Computed values

- orthorhombic calcium metagermanate perovskite, (120)-oriented surface: r2SCAN surface energy per unit area 1.15 J/m²
- hexagonal SrPr₃Ir₂Ge₆ (space group P6/mmm): r2SCAN modulus of rigidity 54 GPa, elastic modulus 134 GPa